Computed values

Crystal & Theory & Remark & Result \\
\hline
MgTe, doped with 10^17.65 cm⁻³ Na, grown at 680 °C with anion share 1 & VASP (PBEsol) & - & log10 hole carrier concentration (cm-3) 16.79; decimal logarithm of the solubility in atoms per cubic centimetre 19.42; dopant supersaturation -0.344 eV \\
WS2 with 20% MoS2, doped with 10^20.55 cm⁻³ Ta, grown at 1100 °C with anion share 0.7 & HSE06 defect energies with mass action & - & log10 hole carrier concentration (cm-3) 20.55; dopant supersaturation -0.151 eV \\
WS2, doped with 10^17.6 cm⁻³ Nb, grown at 700 °C with anion share 0.6 & VASP (PBEsol with hybrid band edges) & - & log10 hole carrier concentration (cm-3) 16.70; dopant supersaturation -0.907 eV \\
beryllium-doped BAs with a dopant concentration of 10^18.55 cm⁻³, grown at 900 °C and anion share 1 & VASP (PBEsol with hybrid band edges) & - & log10 hole carrier concentration (cm-3) 18.45; dopant supersaturation -0.320 eV \\
InAs-based alloy (GaAs fraction: 47%, dopant: Zn, doping level: 10^16.6/cm³, growth temp.: 500 °C, anion share: 1) & our DFT code (r²SCAN) & - & log10 hole carrier concentration (cm-3) 16.62; acceptor ionization energy 0.0188 eV; decimal logarithm of the solubility in atoms per cubic centimetre 19.42; dopant supersaturation -0.604 eV \\
Ga-doped SiGe (10% Ge, [Ga] = 10^19.25 cm⁻³) grown at 800 °C & VASP (PBEsol with hybrid band edges) & - & log10 hole carrier concentration (cm-3) 19.25; common logarithm of the compensating charge per cubic centimetre 13.39; dopant supersaturation -0.0628 eV \\
GaSb doped with zinc (10^19.65 cm⁻³) and tellurium (10^17.85 cm⁻³) and annealed at 400 °C following growth at 525 °C in 10^−1 bar of hydrogen with anion share 1 & VASP (PBEsol with hybrid band edges) & - & log10 hole carrier concentration (cm-3) 19.64; common logarithm of the compensating charge per cubic centimetre 17.52; decimal logarithm of the solubility in atoms per cubic centimetre 20.35; dopant supersaturation -0.234 eV \\
SnS, doped with 10^17.7 cm⁻³ Tl, grown at 360 °C with anion share 1 & VASP (PBEsol with hybrid band edges) & - & log10 hole carrier concentration (cm-3) 18.68; dopant supersaturation -0.534 eV \\
C-doped GaAs (10^15.5 cm⁻³) grown at 550 °C with an anion share of 0.6 & HSE (33% exact exchange) defect energies with PBEsol corrections in mass action & - & log10 hole carrier concentration (cm-3) 15.50; common logarithm of the compensating charge per cubic centimetre 12.57 \\
SnS with 50% SnSe, doped with 10^19.3 cm⁻³ K, grown at 625 °C with anion share 0.7 & VASP (PBEsol with hybrid band edges) & - & log10 hole carrier concentration (cm-3) 19.43; common logarithm of the compensating charge per cubic centimetre 15.29; decimal logarithm of the solubility in atoms per cubic centimetre 20.09; dopant supersaturation -0.283 eV \\
GaAs grown in a hydrogen ambient (10^−1 bar, 720 °C, anion share 0.9) with Zn at a doping level of 10^18.3 cm⁻³ and given a post-growth anneal at 550 °C & VASP (PBEsol with hybrid band edges) & - & log10 hole carrier concentration (cm-3) 18.29; acceptor ionization energy 0.0223 eV; decimal logarithm of the solubility in atoms per cubic centimetre 19.91; dopant supersaturation -0.649 eV \\
silver-doped SnSe with a dopant concentration of 10^20.15 cm⁻³, grown at 490 °C and anion share 1 & VASP (PBEsol with hybrid band edges) & - & log10 hole carrier concentration (cm-3) 19.89; common logarithm of the compensating charge per cubic centimetre 18.72; decimal logarithm of the solubility in atoms per cubic centimetre 19.15; dopant supersaturation 0.228 eV \\
Si, doped with 10^17.15 cm⁻³ In, grown at 1050 °C & HSE (25% exact exchange in Si, 33% in Ge) defect energies with mass action & - & log10 hole carrier concentration (cm-3) 16.80 \\
aluminum-doped silicon grown at 1200 °C with a dopant concentration of 10^18.5 cm⁻³ & VASP (PBEsol) & - & log10 hole carrier concentration (cm-3) 18.50; acceptor ionization energy 0.0310 eV; dopant supersaturation -0.360 eV \\
GaP grown in a hydrogen ambient (10^−2 bar, 900 °C, anion share 0.45) with Be at a doping level of 10^17.7 cm⁻³ and given a post-growth anneal at 500 °C & VASP (PBEsol with hybrid band edges) & - & log10 hole carrier concentration (cm-3) 17.64; acceptor ionization energy 0.0392 eV; dopant supersaturation -0.794 eV \\
gallium-doped germanium grown at 600 °C with a dopant concentration of 10^19.95 cm⁻³ & HSE (25% exact exchange in Si, 33% in Ge) defect energies with mass action & - & log10 hole carrier concentration (cm-3) 19.95; dopant supersaturation -0.286 eV \\
MoS2, doped with 10^17 cm⁻³ Nb, grown at 700 °C with anion share 0 & VASP (PBEsol) & - & log10 hole carrier concentration (cm-3) 16.86; dopant supersaturation -0.845 eV \\
ZnTe, doped with 10^16 cm⁻³ Li, grown at 780 °C with anion share 1 and 10^−1 bar of hydrogen, annealed at 500 °C & VASP (PBEsol with hybrid band edges) & - & log10 hole carrier concentration (cm-3) 17.18; common logarithm of the compensating charge per cubic centimetre 14.34; dopant supersaturation -1.01 eV \\
CuI, doped with 10^15 cm⁻³ Zn and 10^18.4 cm⁻³ Ag, grown at 275 °C with anion share 0.7 and 10^−3 bar of hydrogen, annealed at 200 °C & VASP (PBEsol with hybrid band edges) & hydrogen from H2 or its compound with the anion, whichever gives it the lower chemical potential & log10 hole carrier concentration (cm-3) 18.84; common logarithm of the compensating charge per cubic centimetre 17.45; dopant supersaturation -0.318 eV \\
Cu2O, doped with 10^16.1 cm⁻³ K, grown at 1100 °C with anion share 1 and 10^−2 bar of hydrogen, annealed at 650 °C & VASP (PBEsol) & hydrogen from H2 or its compound with the anion, whichever gives it the lower chemical potential & log10 hole carrier concentration (cm-3) 20.81; acceptor ionization energy 0.145 eV \\
zinc-doped GaAs with a dopant concentration of 10^17.2 cm⁻³, grown at 550 °C and anion share 0.3 & HSE (33% exact exchange) defect energies in mass action & - & log10 hole carrier concentration (cm-3) 17.17; dopant supersaturation -0.642 eV \\
GaAs doped with beryllium (10^20.7 cm⁻³) and tellurium (10^18.2 cm⁻³) at a growth temperature of 900 °C and an anion share of 0.77 & VASP (PBEsol) & - & log10 hole carrier concentration (cm-3) 20.70; decimal logarithm of the solubility in atoms per cubic centimetre 20.84; dopant supersaturation -0.110 eV \\
SnO, doped with 10^18.3 cm⁻³ Tl, grown at 610 °C with anion share 1 & VASP (PBEsol) & - & log10 hole carrier concentration (cm-3) 19.36; common logarithm of the compensating charge per cubic centimetre 12.99; decimal logarithm of the solubility in atoms per cubic centimetre 19.82; dopant supersaturation -0.362 eV \\
Ge:Ga,Sb grown at 900 °C with [Ga] = 10^18 cm⁻³ and [Sb] = 10^19.8 cm⁻³ & VASP (PBEsol) & - & log10 hole carrier concentration (cm-3) 17.13; common logarithm of the compensating charge per cubic centimetre 19.8; dopant supersaturation 0.189 eV \\